Simulation summary

r2SCAN shifted to the HSE06 gap run on orthorhombic Gd₂NF₃ (Ibam, orthorhombic) finished: n(0) = 1.88, clamped-ion dielectric permittivity ε(∞) = 3.53, real refractive index (589 nm) = 1.92, long-wavelength refractive-index anisotropy = 0.066, double refraction for 589 nm light = 0.075, Abbe number = 31
r2SCAN+rVV10 shifted to the HSE06 gap run on rhombohedral Tl₃La₃ZrS₈ (R3̄m, rhombohedral) finished: n(0) = 2.53, clamped-ion dielectric permittivity ε(∞) = 6.41, real refractive index (589 nm) = 2.77, long-wavelength refractive-index anisotropy = 0.019, double refraction for 589 nm light = 0.061, photon energy at which the direct absorption coefficient reaches 1 μm⁻¹ = 2.54 eV
r2SCAN+rVV10 shifted to the HSE06 gap run on monoclinic C₂₂H₂₇Cl₂NPb (C2, monoclinic) finished: n(0) = 1.77, clamped-ion dielectric permittivity ε(∞) = 3.14, real refractive index (589 nm) = 1.81, long-wavelength refractive-index anisotropy = 0.031, double refraction for 589 nm light = 0.038, Abbe number = 26
r2SCAN+rVV10 shifted to the HSE06 gap run on monoclinic RbTaOCl₄ (C2, monoclinic) finished: n(0) = 1.90, clamped-ion dielectric permittivity ε(∞) = 3.63, real refractive index (589 nm) = 1.96, long-wavelength refractive-index anisotropy = 0.054, double refraction for 589 nm light = 0.065, Abbe number = 22
r2SCAN shifted to the HSE06 gap run on orthorhombic Ca₅BC₄Cl₃ (Cmcm, orthorhombic) finished: n(0) = 2.11, clamped-ion dielectric permittivity ε(∞) = 4.47, real refractive index (589 nm) = 2.32, long-wavelength refractive-index anisotropy = 0.316, double refraction for 589 nm light = 0.616, photon energy at which the direct absorption coefficient reaches 1 μm⁻¹ = 2.41 eV
r2SCAN+rVV10 shifted to the HSE06 gap run on monoclinic SrGa₂Br₈ (C2/m, monoclinic) finished: n(0) = 1.82, clamped-ion dielectric permittivity ε(∞) = 3.30, real refractive index (589 nm) = 1.86, long-wavelength refractive-index anisotropy = 0.051, double refraction for 589 nm light = 0.055, Abbe number = 28
r2SCAN shifted to the HSE06 gap + SOC run on PbLa2Cl8 (C2/m) finished: n(0) = 2.03, clamped-ion dielectric permittivity ε(∞) = 4.11, real refractive index (589 nm) = 2.08, long-wavelength refractive-index anisotropy = 0.081, double refraction for 589 nm light = 0.089, Abbe number = 25
r2SCAN+rVV10 shifted to the HSE06 gap run on monoclinic PbGa₂NpBr₈ (P2/m, monoclinic) finished: n(0) = 2.23, clamped-ion dielectric permittivity ε(∞) = 4.96, real refractive index (589 nm) = 1.88, long-wavelength refractive-index anisotropy = 0.239, double refraction for 589 nm light = 0.466, photon energy at which the direct absorption coefficient reaches 1 μm⁻¹ = 1.45 eV
r2SCAN shifted to the HSE06 gap run on rhombohedral K₅H₄Cl (R3̄m, rhombohedral) finished: n(0) = 1.57, clamped-ion dielectric permittivity ε(∞) = 2.46, real refractive index (589 nm) = 1.61, long-wavelength refractive-index anisotropy = 0.002, double refraction for 589 nm light = 0.002, Abbe number = 21
r2SCAN shifted to the HSE06 gap run on monoclinic Ca₂CuWO₆ (P2₁/c, monoclinic) finished: n(0) = 2.14, clamped-ion dielectric permittivity ε(∞) = 4.60, real refractive index (589 nm) = 2.23, long-wavelength refractive-index anisotropy = 0.048, double refraction for 589 nm light = 0.064, Abbe number = 16
r2SCAN+rVV10 shifted to the HSE06 gap run on orthorhombic Sr₂MnTe₃ (Pnma, orthorhombic) finished: n(0) = 2.53, clamped-ion dielectric permittivity ε(∞) = 6.39, real refractive index (589 nm) = 2.78, long-wavelength refractive-index anisotropy = 0.013, double refraction for 589 nm light = 0.017, photon energy at which the direct absorption coefficient reaches 1 μm⁻¹ = 2.56 eV
r2SCAN+U shifted to the HSE06 gap run on trigonal Rb₂MoF₆ (P3̄m1, trigonal) finished: n(0) = 1.56, clamped-ion dielectric permittivity ε(∞) = 2.43, real refractive index (589 nm) = 1.58, long-wavelength refractive-index anisotropy = 0.023, double refraction for 589 nm light = 0.029, photon energy at which the direct absorption coefficient reaches 1 μm⁻¹ = 5.41 eV
r2SCAN+rVV10 shifted to the HSE06 gap run on monoclinic (NH₄)₂SrFe(CN)₆ (P2₁/c, monoclinic) finished: n(0) = 1.70, clamped-ion dielectric permittivity ε(∞) = 2.88, real refractive index (589 nm) = 1.72, long-wavelength refractive-index anisotropy = 0.014, double refraction for 589 nm light = 0.016, Abbe number = 36
r2SCAN+rVV10 shifted to the HSE06 gap run on monoclinic MgSbO₂Br (P2₁/m, monoclinic) finished: n(0) = 2.10, clamped-ion dielectric permittivity ε(∞) = 4.43, real refractive index (589 nm) = 2.18, long-wavelength refractive-index anisotropy = 0.142, double refraction for 589 nm light = 0.169, Abbe number = 21
r2SCAN shifted to the HSE06 gap run on rhombohedral Cs₄Rb₃NaF₈ (R3̄m, rhombohedral) finished: n(0) = 1.48, clamped-ion dielectric permittivity ε(∞) = 2.20, real refractive index (589 nm) = 1.49, long-wavelength refractive-index anisotropy = 0.004, double refraction for 589 nm light = 0.004, Abbe number = 80
r2SCAN shifted to the HSE06 gap run on monoclinic Y₂MgIrO₆ (P2₁/c, monoclinic) finished: n(0) = 2.37, clamped-ion dielectric permittivity ε(∞) = 5.63, real refractive index (589 nm) = 1.50, long-wavelength refractive-index anisotropy = 0.199, double refraction for 589 nm light = 0.416, photon energy at which the direct absorption coefficient reaches 1 μm⁻¹ = 1.54 eV
r2SCAN shifted to the HSE06 gap run on orthorhombic Sr₂ThH₈ (Immm, orthorhombic) finished: n(0) = 2.24, clamped-ion dielectric permittivity ε(∞) = 5.01, real refractive index (589 nm) = 2.37, long-wavelength refractive-index anisotropy = 0.114, double refraction for 589 nm light = 0.171, photon energy at which the direct absorption coefficient reaches 1 μm⁻¹ = 3.28 eV
r2SCAN+rVV10 shifted to the HSE06 gap run on tetragonal Cs₂SBr₄ (I4/mmm, tetragonal) finished: n(0) = 1.94, clamped-ion dielectric permittivity ε(∞) = 3.78, real refractive index (589 nm) = 2.06, long-wavelength refractive-index anisotropy = 0.473, double refraction for 589 nm light = 0.600, Abbe number = 11
r2SCAN+rVV10 shifted to the HSE06 gap run on tetragonal SrV₂F₁₂ (P4̄m2, tetragonal) finished: n(0) = 1.65, clamped-ion dielectric permittivity ε(∞) = 2.71, real refractive index (589 nm) = 1.68, long-wavelength refractive-index anisotropy = 0.030, double refraction for 589 nm light = 0.036, Abbe number = 26
r2SCAN+rVV10 shifted to the HSE06 gap run on triclinic YPSe₃S (P1̄, triclinic) finished: n(0) = 2.46, clamped-ion dielectric permittivity ε(∞) = 6.04, real refractive index (589 nm) = 2.66, long-wavelength refractive-index anisotropy = 0.220, double refraction for 589 nm light = 0.268, photon energy at which the direct absorption coefficient reaches 1 μm⁻¹ = 2.27 eV
r2SCAN+rVV10 shifted to the HSE06 gap run on triclinic C₁₈H₁₄O₂S₂ (P1̄, triclinic) finished: n(0) = 2.70, clamped-ion dielectric permittivity ε(∞) = 7.28, long-wavelength refractive-index anisotropy = 2.311, double refraction for 589 nm light = 1.459, photon energy at which the direct absorption coefficient reaches 1 μm⁻¹ = 1.60 eV, calculated onset–gap separation (E_onset − E_gap) = 0.31 eV
r2SCAN+rVV10 shifted to the HSE06 gap run on C18H20Br2N4O6 (P-1) finished: n(0) = 1.75, clamped-ion dielectric permittivity ε(∞) = 3.05, real refractive index (589 nm) = 1.79, long-wavelength refractive-index anisotropy = 0.437, double refraction for 589 nm light = 0.500, Abbe number = 22
r2SCAN+rVV10 shifted to the HSE06 gap run on MnP2S6 (R3) finished: n(0) = 3.18, clamped-ion dielectric permittivity ε(∞) = 10.1, real refractive index (589 nm) = 3.26, long-wavelength refractive-index anisotropy = 0.531, double refraction for 589 nm light = 0.674, photon energy at which the direct absorption coefficient reaches 1 μm⁻¹ = 1.26 eV
r2SCAN+rVV10 shifted to the HSE06 gap run on monoclinic Tl₂TiCl₄F₂ (C2/m, monoclinic) finished: n(0) = 2.08, clamped-ion dielectric permittivity ε(∞) = 4.34, real refractive index (589 nm) = 2.19, long-wavelength refractive-index anisotropy = 0.218, double refraction for 589 nm light = 0.308, Abbe number = 11
r2SCAN+rVV10 shifted to the HSE06 gap run on monoclinic Zn₃AsI₂Cl (Pm, monoclinic) finished: n(0) = 2.29, clamped-ion dielectric permittivity ε(∞) = 5.24, real refractive index (589 nm) = 2.46, long-wavelength refractive-index anisotropy = 0.075, double refraction for 589 nm light = 0.137, photon energy at which the direct absorption coefficient reaches 1 μm⁻¹ = 2.40 eV
r2SCAN shifted to the HSE06 gap run on CaSbF5 (P21/c) finished: n(0) = 1.61, clamped-ion dielectric permittivity ε(∞) = 2.61, real refractive index (589 nm) = 1.63, long-wavelength refractive-index anisotropy = 0.067, double refraction for 589 nm light = 0.072, Abbe number = 45
r2SCAN shifted to the HSE06 gap run on orthorhombic barium yttrium oxide (Pnma, orthorhombic) finished: n(0) = 1.94, clamped-ion dielectric permittivity ε(∞) = 3.78, real refractive index (589 nm) = 1.98, long-wavelength refractive-index anisotropy = 0.023, double refraction for 589 nm light = 0.025, Abbe number = 43
r2SCAN+rVV10 shifted to the HSE06 gap run on monoclinic Li₂Pb₃Se₄ (C2/m, monoclinic) finished: n(0) = 3.36, clamped-ion dielectric permittivity ε(∞) = 11.3, real refractive index (589 nm) = 4.14, long-wavelength refractive-index anisotropy = 0.143, double refraction for 589 nm light = 0.344, photon energy at which the direct absorption coefficient reaches 1 μm⁻¹ = 1.64 eV
r2SCAN+rVV10 shifted to the HSE06 gap run on orthorhombic AgAu₂PS₄ (I222, orthorhombic) finished: n(0) = 2.63, clamped-ion dielectric permittivity ε(∞) = 6.91, real refractive index (589 nm) = 2.84, long-wavelength refractive-index anisotropy = 0.192, double refraction for 589 nm light = 0.301, photon energy at which the direct absorption coefficient reaches 1 μm⁻¹ = 2.66 eV
r2SCAN+rVV10 shifted to the HSE06 gap run on BiMnSe2Br (C2/m) finished: n(0) = 3.01, clamped-ion dielectric permittivity ε(∞) = 9.06, real refractive index (589 nm) = 3.49, long-wavelength refractive-index anisotropy = 0.341, double refraction for 589 nm light = 0.555, photon energy at which the direct absorption coefficient reaches 1 μm⁻¹ = 2.30 eV
r2SCAN+U shifted to the HSE06 gap run on FrNiNbO2F4 (C2) finished: n(0) = 1.74, clamped-ion dielectric permittivity ε(∞) = 3.03, real refractive index (589 nm) = 1.77, long-wavelength refractive-index anisotropy = 0.137, double refraction for 589 nm light = 0.158, Abbe number = 34
r2SCAN shifted to the HSE06 gap run on Ca2AcSbO6 (Pc) finished: n(0) = 1.89, clamped-ion dielectric permittivity ε(∞) = 3.58, real refractive index (589 nm) = 1.92, long-wavelength refractive-index anisotropy = 0.018, double refraction for 589 nm light = 0.019, Abbe number = 48